Calculations on BaAlSiH in P3m1, no. 156 with PET-MAD-S 1.6 (machine-learned potential) (remark: without LO-TO splitting) yield a maximum zone-center phonon frequency (no LO-TO splitting) of 1294 1/cm.
Calculations on Ru3Ir in Pmm2, no. 25 (+1.5% biaxial strain in the (010) plane, other dimensions held) with LAK yield a density of states N(E) averaged over approximately EF ± 0.2 eV of 0.813 states/eV per atom and a mean Fermi speed of 5.815 10⁵ m/s.
Calculations on Y2ZnO4 in R3m, no. 160 (-4.5% biaxial strain in the (11-20) plane, other dimensions held) with DFT-PBE yield a mean nearest-neighbor separation of 2.060 Å, a minimum first-shell distance around Y of 2.077 Å and a longest Y bond length in the first coordination shell of 2.376 Å.
With r2SCAN+D3(BJ), we obtain for AlNbAs2Br2 in P2/m a unit cell dimension a of 6.438 Å, a lattice constant b of 3.170 Å, a c-axis length of 6.792 Å, a ρ of 5.156 g cm⁻³, a mean nearest-neighbor separation of 2.593 Å and an angle β between the conventional lattice vectors a and c of 93.71 °.
With HSE06@PBE, we obtain for BaHfO2F2 in R3m, no. 160 a calculated Eg^dir of 6.373 eV.
Calculations on Tl3SbS3 in R3m, no. 160 (+2.25% uniaxial strain along [11-20]) with DFT-PBEsol (remark: doubtful) yield a static dielectric constant ε0 of 25.0.
Calculations on In2MnFeO6 in P-6m2, no. 187 (+1.12% shear strain between [0001] and [1-100]) with CHGNet 0.3.0 (machine-learned potential) yield an energy difference ΔE with respect to the unstrained lattice of 0.278 meV per atom and a shearing stress (τ) of 0.652 GPa.
With GFN1-xTB (tight binding), we obtain for SnSi5Ge6 in Pmm2, no. 25 a min. optical phonon freq. at Γ (imag. as negative) of 42.18 1/cm.